Simulation summary

| formula | symmetry | functional | bulk modulus [GPa] |
|---|---|---|---|
| La4N2TeSe2 | C2/m | r2SCAN+rVV10 | 43 |